Computed values

| formula | space group | functional | result |
|---|---|---|---|
| Sr₂AlGe | Amm2 | r2SCAN | volume 30.9 Å³ per atom |
| KNpO2(NO3)3 | C2/c | r2SCAN+U | local magnetic moment on Np 0.79 μ_B |